We ran DFT-r2SCAN on the 237Np Mössbauer spectrum of Cd3NpO6 in R-3 and found that its ⟨δ⟩ relative to NpAl2 is -61 mm/s.